First-principles data

With LAK on r²SCAN geometries, we obtain for a Ga atom (bonded to 4 O; 3.93 Å from the defect) at an O vacancy (charge +2; the missing O was bonded to 4 In; nearest metals In at 2.1 Å, In at 2.2 Å, In at 2.6 Å, In at 2.9 Å and In at 3.5 Å) in amorphous In-Ga-Zn-O (In:Ga:Zn = 2:1:1) (remark: such values missed their lab check; a learned potential made the glass) a ⁷¹Ga quadrupolar coupling constant C_Q of -6.4 MHz. With r²SCAN, we obtain for an In atom (bonded to 5 O; 3.27 Å from the defect) at an O vacancy (charge 0; the missing O was bonded to 2 In and 2 Ga; nearest metals Ga at 1.7 Å, In at 1.8 Å, In at 2.4 Å, Ga at 2.5 Å and In at 3.3 Å) in reduced-density amorphous InGaZnO<sub>4</sub> (ρ = 5.53 g cm⁻³) (remark: such values missed their lab check, which had only other elements; a learned potential made the glass; the sign means little, as η is near 1) a ¹¹⁵In NQCC (C_Q) of 149 MHz and an EFG asymmetry parameter η of 0.99. With PBE0-D3(BJ)/SMD//B3LYP-D4 with no outer waters, we obtain for the aqueous conversion of [MoF(OH)4(H2O)]⁻ (distorted octahedral, triplet) to [MoF(OH)4]⁻ (trigonal bipyramidal, triplet) (atom balance closed with H2O(liq)) (remark: not checked against measurements) a standard Gibbs energy change at 25 °C of -18.4 kJ mol⁻¹. Calculations on freestanding 1T-PtSe<sub>2</sub> monolayer with one Al adatom with HSE (remark: the same atoms are lower as another defect; such values missed their lab check) yield a (2+/+) charge transition level above the VBM of -0.55 eV, a (2+/+) charge transition level below the CBM of 2.53 eV and a CTL (+2/+1) w.r.t. vacuum of -6.68 eV. With r²SCAN, we obtain for O interstitial migration in molybdenum (Mo) in Im-3m, No. 229 (rate-limiting transition state for 3D diffusion, O adjacent to 4 Mo) (remark: rough, from a coarse k-mesh) a trace of the relaxation volume tensor of 9.6 Å³. Calculations on the reaction RuCpEt(CO)2 → Ru(C5H5)(CO)2* + Et* (RuCpEt(CO)2 = dicarbonyl(cyclopentadienyl)(ethyl)ruthenium) on bare tungsten(110) (lateral cell area 1.13 nm², under 10 Pa of gas) with transition-state theory on r²SCAN+rVV10 (remark: this method missed its lab check on sticking probabilities; with estimated vibrations) yield a log10 A (s⁻¹), reaction from the adsorbed state, 250 °C of 13.1 and a log10 k<sub>fwd</sub> (k<sub>fwd</sub> in s⁻¹, adsorbed reactant) at 250 °C of 8.2. Calculations on Si substituting for Zr (SiZr) in m-zirconium oxide (charge -1, spin 1/2, about C1 symmetry, nucleus: O with 1 Si at 1.69 Å and 2 Zr at 2.15 to 2.16 Å, 1.69 Å from the atom with the most spin) with HSE yield a Fermi contact hyperfine coupling a<sub>iso</sub> of ¹⁷O of -31.0 MHz, a uniaxial hyperfine constant b of the oxygen-17 nucleus (A∥ = a + 2b) of -8.07 MHz, a ¹⁷O quadrupole coupling constant of 2.42 MHz, an EFG asymmetry parameter η of 0.87, a ∫(ρ↑ − ρ↓) dV over the atom's Voronoi cell of 0.047 electrons and a s contribution to the site's PAW-sphere spin magnetisation of 0.004 electrons. With RPBE//r²SCAN+rVV10, we obtain for the etch step (*Si)3SiH + HBr(g) → (*Si)2SiHBr + *SiH (HBr breaking the Si-Si back bond) on mono-H-terminated Si(111), one H per top-layer Si (1.15 nm² slab cell) (remark: not checked against measurements) an adsorption energy E<sub>ads</sub> prior to reaction, with negative values for exothermic adsorption of 0.05 eV and an energy of reaction, separated reactants to product of 0.54 eV.